DFT results

harmonic transition-state theory on rev-vdW-DF2 run on elementary step CH2C* → CH2* + C* on Mo5Si3(110) with Si termination (remark: this method missed its lab check on barriers; the barrier may be too low, as DFT didn't follow the whole path) finished: log10 of the forward rate constant in s⁻¹ (200 °C) = -4.1, log10 of the forward rate constant in s⁻¹ (300 °C) = -1.1, log10 of the forward rate constant in s⁻¹ (400 °C) = 1.0, log10 of the backward rate constant in s⁻¹ (300 °C, per site at unit coverages) = 5.4
r2SCAN+rVV10 run on zinc blende AlN with Lu on 41.7% of the cation sites, stress-free, one quasi-random Al28Lu20N48 cell (remark: not checked against measurements) finished: lattice constant a = 4.665 Å
ωB97M-V//r2SCAN+rVV10 run on amorphous SiO2 with 4.1 OH/nm², reaction O-H* + SiMe3(OMe) → O-SiMe2(OMe)* + CH4 (first ligand exchange), surface cell area 1.45 nm² (remark: r2SCAN+rVV10 missed its lab check on barriers; a higher saddle may lie on the way; one patch of a glass that a learned potential made; the reference surface relaxed to a lower form) finished: activation barrier (from the adsorbed state) = 2.00 eV, transition-state energy (relative to the separated reactants) = 0.94 eV, reverse barrier (from the adsorbed products) = 2.87 eV, overall barrier (largest rise from any state to a later one, desorption included) = 2.00 eV
harmonic transition-state theory on RPBE//rev-vdW-DF2 run on decomposition of adsorbed Mo(C2H5)I3 to adsorbed MoI3 and adsorbed C2H5 on the Mo(110) surface (remark: the barrier may be too low, as DFT didn't follow the whole path) finished: log10 of the forward rate constant in s⁻¹ (200 °C) = 8.2, log10 of the forward rate constant in s⁻¹ (300 °C) = 9.0, log10 of the forward rate constant in s⁻¹ (400 °C) = 9.5